Calculated properties

With rev-vdW-DF2, we obtain for SiSiSi on Ru(10-15) (remark: an adsorbate's atoms are at most weakly bonded to each other; some starts fell apart, so it may be short-lived) a q_ads (Bader) of 0.87 e, a work-function difference between the surface with and without the adsorbate, one adsorbate per 1.35 nm² of 0.13 eV and a largest harmonic frequency of the adsorbed species of 285 cm⁻¹.
Calculations on BuSH adsorbed on Mo(110), with half a layer of O in threefold hollows (2×1) (coverage 0.89 per nm², intact) with r2SCAN+rVV10 (remark: at best metastable, as a reacted form is lower in r2SCAN+rVV10) yield an adsorbate net charge from Bader analysis of 0.12 e and an adsorption-induced work function change of -1.06 eV.